{"formula": "MgCd7S4Te2Se2", "sg": "Pm", "xc": "PET-MAD-S 1.6+D3(BJ) (machine-learned potential)", "S-wave velocity of the polycrystalline material [km s⁻¹]": 1.728, "elastic-constant Debye temperature T_D [K]": 191.7}
{"formula": "Ag6AsPS8", "sg": "Pm", "xc": "MACE-MPA-0 (machine-learned potential)", "S-wave velocity of the polycrystalline material [km s⁻¹]": 1.635, "elastic-constant Debye temperature T_D [K]": 193.6}
{"formula": "Ca4BiSbO", "sg": "Cmcm", "xc": "SevenNet-0 (machine-learned potential)", "S-wave velocity of the polycrystalline material [km s⁻¹]": 2.109, "elastic-constant Debye temperature T_D [K]": 234.9}
{"formula": "scandium tantalum niobium oxide Sc2TaNbO8", "sg": "C2", "xc": "MACE-MPA-0 (machine-learned potential)", "S-wave velocity of the polycrystalline material [km s⁻¹]": 2.723, "elastic-constant Debye temperature T_D [K]": 405.5}
{"formula": "intermetallic Pt2Co2Cu11Ni", "sg": "I4/mmm", "xc": "EAM (force field)", "S-wave velocity of the polycrystalline material [km s⁻¹]": 2.270, "elastic-constant Debye temperature T_D [K]": 334.8}
{"formula": "YCo2Ni2B", "sg": "C222", "xc": "SevenNet-l3i5 (machine-learned potential)", "S-wave velocity of the polycrystalline material [km s⁻¹]": 2.693, "elastic-constant Debye temperature T_D [K]": 389.6}
{"formula": "barium zirconium tin oxide Ba3Zr2SnO9", "sg": "P-3m1", "xc": "rigid-ion Morse (force field)", "S-wave velocity of the polycrystalline material [km s⁻¹]": 3.884, "elastic-constant Debye temperature T_D [K]": 526.6}
{"formula": "Co4HfZrSiGe3", "sg": "Amm2", "xc": "MACE-MPA-0 (machine-learned potential)", "S-wave velocity of the polycrystalline material [km s⁻¹]": 2.909, "elastic-constant Debye temperature T_D [K]": 398.8}